Q: What does r²SCAN on r²SCAN+rVV10 geometries give for a surface Ni atom (bonded to 9 Ni, and to C of the adsorbate; 0.1 Å above the adsorbate-free surface's top heavy atom; one of 4 alike) beside the adsorbed product of the step CoCp(CO)2 → Co(C5H5)(CO)* + CO* on clean Ni(111) (surface coverage 1.20 nm⁻²) (remark: the product may have lower forms)?
A: The Bader charge of Ni (ground state) is 0.10 e, the Bader charge of Ni (with the core hole, counting its charge) is 0.26 e, the local spin moment of Ni (ground state) is 0.41 μB, the local spin moment of Ni (with the core hole) is -0.04 μB and the range of the initial-state Ni 2p3/2 shifts over the like atoms (highest less lowest) is 0.09 eV.

Task: estimate the r2SCAN result for vacancy-assisted Ni migration in CNb (Fm-3m) (on the Nb sublattice, in a pair with one Nb vacancy).
Answer: Bader charge of Ni (in the lowest state) 0.82 e, magnetic moment of Ni (in the lowest state) 1.13 μB, relaxation volume (in the lowest state) -5.6 Å³ and shortest Ni-C distance (in the lowest state) 2.14 Å